With rMS-RPBEl, we obtain for La2V2Si3 (C2/m) a density of states N(E) averaged over approximately EF ± 0.2 eV of 0.827 states/eV per atom.

With WC, we obtain for Pt7Cu (Fm-3m) a density of states N(E) averaged over approximately EF ± 0.2 eV of 1.230 states/eV per atom.

With r²SCAN, we obtain for Nb3Co3Al2 (R32) a density of states N(E) averaged over approximately EF ± 0.2 eV of 0.760 states/eV per atom.

With HSE, we obtain for CaIrAl4Si2 (P4/mmm) (+3.6% shear strain between [100] and [001]) a density of states N(E) averaged over approximately EF ± 0.2 eV of 0.142 states/eV per atom.

Calculations on Cs2NaVI6 (P-3m1) (+1.5% shear strain between [1-100] and [0001]) with GGA-PBEsol (remark: doubtful: the average over energy may be far from the value at the Fermi level itself, and can even change the other way) yield a density of states N(E) averaged over approximately EF ± 0.2 eV of 0.704 states/eV per atom.

Calculations on Ru2NiSn3 (Cmmm) with DFT-LDA yield a density of states N(E) averaged over approximately EF ± 0.2 eV of 0.573 states/eV per atom.

With r2SCAN+rVV10, we obtain for Rh2RuAl4 (R3m) (+1% biaxial strain in the (0001) plane) (remark: doubtful: the average over energy may be far from the value at the Fermi level itself, and can even change the other way) a density of states N(E) averaged over approximately EF ± 0.2 eV of 0.624 states/eV per atom.

With MS-B86bl, we obtain for PbSn2ZnTe4 (P4mm) a density of states N(E) averaged over approximately EF ± 0.2 eV of 0.173 states/eV per atom.

With GGA-PBEsol, we obtain for Pd3InSn2 (P6/mmm) a density of states N(E) averaged over approximately EF ± 0.2 eV of 0.275 states/eV per atom, a Voigt–Reuss–Hill shear modulus of 45.44 GPa, a Young's modulus (Voigt–Reuss–Hill average) of 121.0 GPa, a second-order elastic constant C11 of 182.5 GPa, a second-order elastic constant C12 of 94.29 GPa and a second-order elastic constant C13 of 77.10 GPa.

Calculations on Sc2FeGa4Sn2 (I4/mmm) (+1.5% biaxial strain in the (001) plane) with HSE yield a density of states N(E) averaged over approximately EF ± 0.2 eV of 0.209 states/eV per atom.

With SCAN, we obtain for HfRuNiSi2 (Cccm) a density of states N(E) averaged over approximately EF ± 0.2 eV of 0.392 states/eV per atom.

With r2SCAN+rVV10, we obtain for Cu3GeTe4 (I-42m) a density of states N(E) averaged over approximately EF ± 0.2 eV of 0.438 states/eV per atom.

With GGA-PBEsol, we obtain for ordered Y2Si2.5Ge0.5 (C2/m) a density of states N(E) averaged over approximately EF ± 0.2 eV of 0.266 states/eV per atom.

With r²SCAN, we obtain for ZrTaSnSe6 (Cm) (on the lattice of ZrTaSnS6) a density of states N(E) averaged over approximately EF ± 0.2 eV of 0.214 states/eV per atom.

With optB88-vdW, we obtain for VB4 (Immm) a density of states N(E) averaged over approximately EF ± 0.2 eV of 0.352 states/eV per atom.

With r2SCAN+rVV10, we obtain for Y2Ni4AlGe3 (P-4m2) (+3% uniaxial strain along [100], other dimensions held) a density of states N(E) averaged over approximately EF ± 0.2 eV of 0.588 states/eV per atom.